DFT results

Calculations on the reaction BH3* → BH2* + H* on Mo(110) precovered with 8.9 Cl per nm² (1.12 nm² cell) with r²SCAN+rVV10//rev-vdW-DF2 (remark: the same calculation in rev-vdW-DF2 missed its lab check on clean surfaces' barriers) yield a transition-state destabilisation relative to the clean surface, both energies referenced to the gas (positive = less stable) of 1.72 eV.

With r²SCAN+rVV10//rev-vdW-DF2, we obtain for the reaction Ru(C2H5)Cp(CO)2* + O* → Ru(C2H4)Cp(CO)2* + OH* on Ru(10-15) precovered with 5.9 O per nm² (slab cell with a surface area of 1.69 nm²) (remark: the same calculation in rev-vdW-DF2 missed its lab check on clean surfaces' barriers; the layer rearranges into a higher form than its reference, and a lower one may exist; the search may have missed a lower arrangement of the layer; the clean surface was searched harder than the layer; the clean surface's cell may differ in width; it binds differently on the clean surface) a transition-state destabilisation relative to the clean surface, both energies referenced to the gas (positive = less stable) of 1.84 eV.